DFT results

## Zr₄BN₂ in Cmcm, C-on-N substitution (CN), sublattice concentration 1/12
DFT (r2SCAN) results
substitutional energy: 1.9 eV

## barium zirconate in I4/mcm, Ti-on-Ba substitution (TiBa), sublattice concentration 1/6
DFT (r2SCAN) results
substitutional energy: 3.5 eV

## L12 TaRh₃ in Pm3̄m, Mn-on-Ta substitution (MnTa), sublattice concentration 1/8
DFT (PBEsol) results
substitutional energy: 2.4 eV

## intermetallic Zr₂PdAl₃ in R3̄m, Nb-on-Zr substitution (NbZr), sublattice concentration 1/8
DFT (r2SCAN) results
substitutional energy: 0.5 eV

## silicon carbide in P3m1, O-on-C substitution (OC) (site 1 of 5), sublattice concentration 1/35
DFT (PBEsol) results
substitutional energy: -0.5 eV

## Ga8Te4Se3S in P1, Bi substituting for Se (site 2 of 3), 1 in 6
SevenNet-l3i5+D3(BJ) (machine-learned potential) results
substitutional energy: 1.7 eV

## Mg₂SnZnO₄ (magnesium tin zinc oxide) in Pmm2, Au-on-Zn substitution (AuZn), sublattice concentration 1/4
DFT-LDA results
remark: doubtful: it includes the strain energy of another functional's geometry
substitutional energy: 2.1 eV

## anti-ReO3-type sodium nitride, P-on-N substitution (PN), sublattice concentration 1/8
DFT (PBEsol) results
substitutional energy: -1.3 eV

## Sc₃In₂Al₃N₈ (scandium indium aluminum nitride) in P2/m, Si-on-Al substitution (SiAl) (site 1 of 2), sublattice concentration 1/6
DFT-LDA results
remark: doubtful: it includes the strain energy of another functional's geometry
substitutional energy: 2.0 eV

## Zr3PtPd2Al3 in P31m, Ni substituting for Pd, 1 in 6
MACE-MPA-0 (machine-learned potential) results
substitutional energy: 0.5 eV

## GeI2 in P63mc, Au substituting for Ge, 1 in 8
DFT-LDA results
remark: doubtful: it includes the strain energy of another functional's geometry
substitutional energy: 1.5 eV

## α-molybdenum ditelluride, Li-on-Mo substitution (LiMo), sublattice concentration 1/8
DFT-LDA results
remark: doubtful: it includes the strain energy of another functional's geometry
substitutional energy: 1.9 eV

## wurtzite zinc selenide, Ge-on-Zn substitution (GeZn), sublattice concentration 1/18
PET-OMat-S (machine-learned potential) results
substitutional energy: 1.8 eV

## intermetallic Au₁₃Ag₃ in Amm2, Li-on-Ag substitution (LiAg) (next to 2 Ag and 10 Au), sublattice concentration 1/6
DFT (r2SCAN) results
substitutional energy: -1.1 eV

## ZrSnS4 in Pmn21, Bi substituting for Sn, 1 in 4
r2SCAN+rVV10 results
substitutional energy: 1.1 eV

## NbW₃CN₃ in Cm, Mo-on-W substitution (MoW) (next to 1 C and 5 N), sublattice concentration 1/9
DFT (PBEsol) results
substitutional energy: -0.4 eV